Computed values

According to r2SCAN+rVV10, Am2RbCl8 in C2/m has a Rb 4p electron count per atom (filled states) of 6.0, a centre of gravity of the occupied Rb 4p states with respect to the Fermi energy of -8.92 eV, an Am 6d electron count per atom (filled states) of 1.9, an Am 5f electron count per atom (filled states) of 6.1, a centre of gravity of the occupied Am 5f states with respect to the Fermi energy of -0.95 eV and a Cl 3p electron count per atom (filled states) of 5.3.
At the DFT-r2SCAN level, Ca2Rh5InGa2 in P4/mbm shows a Rh 4d electron count per atom (filled states) of 8.6, a centre of gravity of the occupied Rh 4d states with respect to the Fermi energy of -2.06 eV, an In 5s electron count per atom (filled states) of 1.1, a centre of gravity of the occupied In 5s states with respect to the Fermi energy of -6.06 eV, an In 5p electron count per atom (filled states) of 2.1 and a centre of gravity of the occupied In 5p states with respect to the Fermi energy of -2.87 eV.
According to DFT-r2SCAN, Li2TaNbO4 in P-6m2 has a Ta 5d electron count per atom (filled states) of 3.2, a normalized first moment of the occupied Ta 5d projected density of states about the VBM of -3.91 eV, a Nb 4d electron count per atom (filled states) of 3.3, a normalized first moment of the occupied Nb 4d projected density of states about the VBM of -4.03 eV, an O 2p electron count per atom (filled states) of 5.0 and a normalized first moment of the occupied O 2p projected density of states about the VBM of -5.88 eV.
At the DFT-r2SCAN level, ZnRhCe in Pnma shows a Zn 3d electron count per atom (filled states) of 9.9 and a centre of gravity of the occupied Zn 3d states with respect to the Fermi energy of -7.21 eV.
According to r2SCAN+rVV10, Ba2AsI in R-3m has a Ba 5p electron count per atom (filled states) of 6.0, a normalized first moment of the occupied Ba 5p projected density of states about the VBM of -12.88 eV, an As 4s electron count per atom (filled states) of 1.8, a normalized first moment of the occupied As 4s projected density of states about the VBM of -8.27 eV, an As 4p electron count per atom (filled states) of 5.0 and a normalized first moment of the occupied As 4p projected density of states about the VBM of -0.32 eV.
According to DFT-r2SCAN, ordered Ga0.2Al0.8 in I4/mmm has a Ga 4s electron count per atom (filled states) of 1.2, a centre of gravity of the occupied Ga 4s states with respect to the Fermi energy of -5.67 eV, a Ga 4p electron count per atom (filled states) of 2.0, a centre of gravity of the occupied Ga 4p states with respect to the Fermi energy of -4.49 eV, an Al 3p electron count per atom (filled states) of 2.0 and a centre of gravity of the occupied Al 3p states with respect to the Fermi energy of -4.60 eV.
According to r2SCAN+rVV10, SnMnRb2Se4 in Fddd has a Sn 5p electron count per atom (filled states) of 2.2, a Se 4p electron count per atom (filled states) of 4.8 and a normalized first moment of the occupied Se 4p projected density of states about the VBM of -1.86 eV.
At the r2SCAN+rVV10 level, K4La3CeTe8 in R-3m shows a Ce 4f electron count per atom (filled states) of 1.2, a normalized first moment of the occupied Ce 4f projected density of states about the VBM of -0.16 eV, a Te 5s electron count per atom (filled states) of 1.7, a normalized first moment of the occupied Te 5s projected density of states about the VBM of -10.38 eV, a Te 5p electron count per atom (filled states) of 4.8 and a normalized first moment of the occupied Te 5p projected density of states about the VBM of -1.98 eV.
According to DFT-r2SCAN, ScBiSr2O6 in P21/c has a Bi 6s electron count per atom (filled states) of 0.9, a normalized first moment of the occupied Bi 6s projected density of states about the VBM of -8.21 eV, a Bi 6p electron count per atom (filled states) of 1.1, a normalized first moment of the occupied Bi 6p projected density of states about the VBM of -3.62 eV, a Sc 3d electron count per atom (filled states) of 1.2 and a normalized first moment of the occupied Sc 3d projected density of states about the VBM of -2.06 eV.
According to DFT-r2SCAN, Mg9CuO10 in C2/m has a Cu 3d electron count per atom (filled states) of 9.3, a normalized first moment of the occupied Cu 3d projected density of states about the VBM of -2.70 eV, an O 2p electron count per atom (filled states) of 5.5 and a normalized first moment of the occupied O 2p projected density of states about the VBM of -3.56 eV.
According to DFT-r2SCAN, Au2Li2KAs2 in R-3m has a K 3p electron count per atom (filled states) of 6.0, a centre of gravity of the occupied K 3p states with respect to the Fermi energy of -14.14 eV, an Au 5d electron count per atom (filled states) of 9.7, a centre of gravity of the occupied Au 5d states with respect to the Fermi energy of -4.33 eV, an As 4s electron count per atom (filled states) of 1.7 and a centre of gravity of the occupied As 4s states with respect to the Fermi energy of -10.58 eV.
According to r2SCAN+rVV10, HgCsBr2F in P21/m has a Cs 5p electron count per atom (filled states) of 6.0, a normalized first moment of the occupied Cs 5p projected density of states about the VBM of -6.28 eV, a Hg 5d electron count per atom (filled states) of 9.9, a normalized first moment of the occupied Hg 5d projected density of states about the VBM of -5.45 eV, a Br 4p electron count per atom (filled states) of 5.6 and a normalized first moment of the occupied Br 4p projected density of states about the VBM of -1.38 eV.